Computed values

BaPbTi2O6 in #25 by r2SCAN+rVV10 => conduction-band effective mass 0.82 m0
Pb2Sb2O4ICl in Amm2 by r2SCAN+rVV10 => conduction-band effective mass 0.35 m0